Calculated properties

Crystal & Space group & Case & Method & Remark & Result \\
\hline
cubic RuAl & Pm3̄m, cubic & step running along the [001] direction on the (110) facet, single-height unreconstructed steps separated by 6.3 Å terraces on (210), edge termination ranked second in stability by PBEsol at the centre of the chemical potential window, lowest coordination number 8 on Ru, 0.5 Al atoms missing per period with respect to bulk and terraces, evaluated at the Ru site having 11 neighbours out to 3.09 Å & DFT (PBEsol) & - & atomic shift from the bulk-truncated position perpendicular to the vicinal plane (positive toward the vacuum) 0.06 angstrom; mean signed deviation of bond lengths from their bulk values 0.0 %; centroid of the occupied d-projected DOS with respect to EF -2.03 eV \\
cubic Mo & Im3̄m, cubic & step running along the [11̄1] direction on the (110) facet, unreconstructed monolayer-high step modeled by a (5 4 1̄) vicinal slab with 11.5 Å terraces, at the Mo site having 12 neighbors within a radius of 3.25 Å & DFT (PBEsol) & - & atomic shift from the bulk-truncated position perpendicular to the vicinal plane (positive toward the vacuum) 0.05 angstrom; mean signed deviation of bond lengths from their bulk values -0.4 %; centroid of the occupied d-projected DOS with respect to EF -2.51 eV \\
cubic W & Im3̄m, cubic & step running along the [11̄0] direction on the (110) facet, stepped (5 5 2̄) face without reconstruction, monolayer steps, 7.9 Å terrace width, mean of the 10-coordinate W atoms counting bonds up to 3.28 Å & DFT (PBEsol) & - & atomic shift from the bulk-truncated position perpendicular to the vicinal plane (positive toward the vacuum) -0.08 angstrom; mean signed deviation of bond lengths from their bulk values -1.6 %; centroid of the occupied d-projected DOS with respect to EF -2.50 eV \\
hexagonal WC & P6̄m2, hexagonal & (112̄0) slab, WC-type structure, 16.0 Å slab, relaxed in the 1×1 cell, cut between atomic planes 1.46 Å apart, with W and C outermost on both sides, for the outermost W atom & r2SCAN meta-GGA & r2SCAN probably overstates the clean faces' magnetism & outward displacement from the ideal bulk position -0.11 angstrom; magnitude of the lateral shift from the unrelaxed bulk position 0.09 angstrom; QTAIM atomic charge 1.15 e; minimum W-C distance 2.032 angstrom; local magnetic moment 0.15 μB \\